Q: What does r²SCAN+rVV10 give for the NaCl (100) [Fm-3m]/KI (100) [Fm-3m] interface?
A: The work of separation is 0.183 J/m², the shortest distance across is 3.19 Å and the interface dipole is -0.0581 eV.

Q: What does r²SCAN+rVV10 give for the HfO2 (11-1) [P21/c]/La2SiO5 (010) [P21/c] interface?
A: The work of separation is 1.11 J/m², the shortest distance across is 2.09 Å and the interface dipole is 1.42 eV.

Q: What does r²SCAN+rVV10 give for the InF3 (01-12) [R-3c]/ZnSnF6 (01-12) [R-3] interface?
A: The work of separation is 1.25 J/m², the shortest distance across is 1.96 Å and the interface dipole is -1.65 eV.

Q: What does r²SCAN+rVV10 give for the Au (100) [Fm-3m]/RbCl (100) [Fm-3m] interface (remark: this method failed a lab check: work of separation)?
A: The work of separation is 0.406 J/m².